Simulation summary

r2SCAN+rVV10 gives a small hole polaron in Ag2GeTeS2 in Imm2, #44 (remark: no self-trapped carrier was found) an energy gain of the trapped state over the delocalized state of 0.00 eV. r2SCAN+rVV10 predicts that the (101) surface of MgGa2SnAs4 in I-42m (ending in Sn over As, from the bulk band edges) has an EA of 4.31 eV. r2SCAN with HSE06 band edges gives N on O's site in GaAl3O6 in P-1 (site 2i at 0.26 0.51 0.0, in the growth that favours it most) a formation energy in the +1 charge state with the Fermi level at the valence band maximum of 1.26 eV, a formation energy in the 0 charge state with the Fermi level at the valence band maximum of 2.46 eV and a formation energy in the -1 charge state with the Fermi level at the valence band maximum of 5.77 eV. r2SCAN predicts that the (001) surface of Ga2SbP in I-42d (ending in half a plane of Ga over SbP) has a surface relaxation Δz of the outer Ga atoms (relative to the slab center, outward positive) of -1.15 Å. r2SCAN+rVV10 gives MoS2 in P63/mmc an electron affinity (EA) of a single layer of 4.42 eV, a layer thickness d (between outermost atomic centres) of 3.11 Å, a strain ε of the layer when freed from the bulk of 0.0 %, an interlayer distance in the bulk crystal of 6.26 Å and a closest interlayer contact distance of 3.64 Å. r2SCAN with HSE06 band edges gives a N-for-O substitution in BiB3O6 in Pca21, #29 (on the 4a site, fractional coordinates 0.02, 0.87, 0.73) a (+/0) CTL above the VBM of 0.78 eV, a (+/0) CTL below the CBM of 4.59 eV, a (0/−) CTL above the VBM of 2.01 eV and a (0/−) CTL below the CBM of 3.36 eV. r2SCAN gives dilute-limit Ta incorporation in Zr4Fe2N in Fd-3m, #227 (remark: it replaces Zr) a solution energy at the solubility limit of -0.49 eV and a volume change of -4.0 Å³ per solute atom. HSE06 predicts that Cr hopping between interstitial positions in ZnO (wurtzite, triply positive, unpaired electrons: 3) (remark: this method missed its lab check) has a ΔEm for migration in the (0 0 1) plane of 1.26 eV. r2SCAN gives the (01-1) surface of SrRhF6 in P-1 (ending in F over F and F, from the bulk band edges) an EA of 7.44 eV. r2SCAN with HSE06 band edges predicts that C on O's site in Ba3SiO5 in I4/mcm (site 16l at 0.13 0.63 0.34, in the growth that favours it most) (remark: further charges may be stable) has a formation energy in the -2 charge state with the Fermi level at the valence band maximum of 8.96 eV. HSE06 gives the (001) surface plane of Nb(S2)(P2S6) in Cmce, #64 (S termination above 2 S, from the bulk band edges) an ionisation energy of 5.98 eV. HSE06 predicts that the (110) surface plane of olivine Mn2GeO4 (2 O termination above GeO, from the bulk band edges) has an ionisation energy of 6.38 eV. r2SCAN gives Mg migration by the interstitial mechanism in GaAs in F-43m (zinc-blende, charge +2) a 3D migration barrier of 0.85 eV. r2SCAN with HSE06 band edges gives a Ga vacancy in K2LiGaF6 in Fm-3m, #225 (remark: further charges may be stable) an emission linewidth at 300 K for electron capture by the -2 charge state of 1.01 eV. r2SCAN predicts that the (100) surface plane of Zr4GaN2 in Cmcm, #63 (Zr4GaN2 termination above Zr4GaN2) has an isotropic part of the surface stress tensor (positive for tension) of 2.1 N/m. r2SCAN+rVV10 gives a neutral Mg vacancy in ordered Mg0.5Zn0.5Se in Pmn21, #31 (Mg-rich conditions) a formation energy before relaxation of 5.56 eV and a total moment difference (final − initial) of 2 μ_B.